DFT results

With HSE06 hybrid DFT, we obtain for Cs2GeCl6 (Fm-3m) a computed minimum direct band gap of 3.574 eV.
Calculations on rutile rhodium(IV) oxide (at p = 3 GPa) with GGA-PBEsol yield a volumetric strain of -1.104 %.
Calculations on Al3PAsSb (Imm2, #44) with GGA-PBEsol yield a unit-cell edge length a of 4.084 angstrom, a lattice parameter b of 4.086 angstrom, a lattice parameter c of 17.27 angstrom, a calculated density of 3.557 g/cc and a ⟨dNN⟩ of 2.468 angstrom.
With HSE06 hybrid DFT, we obtain for ordered Mg2Si0.75Ge0.25 (Pm-3m, #221) (remark: doubtful: it includes the strain energy of another functional's geometry) an E_mix (ref. Mg2Si and Mg2Ge, both Fm-3m) of 0.050 meV/atom.